compound	symmetry	theory	formation enthalpy [eV per atom]
Cu2TeI3Br3	P1, no. 1	r²SCAN+D3(BJ)	-0.45
MgCaLi2BrCl5	P1, no. 1	PET-MAD-S 1.6+D3(BJ) (machine-learned potential)	-2.30